{"compound": "free-standing (010) slab of antipolar orthorhombic (Pbca) HfO2 with 6 cation layers", "system": "orientation given for a 10.0 × 5.2 × 5.0 Å bulk cell, each surface with 2 NH in place of 2 O per 50 Å²", "method": "r2SCAN+rVV10", "remark": "not checked against measurements", "effective coordination number in cation layer 1 from the surface, averaged over both faces": 5.5, "effective coordination number in cation layer 2 from the surface, averaged over both faces": 6.7, "effective coordination number in cation layer 3 from the surface, averaged over both faces": 6.8}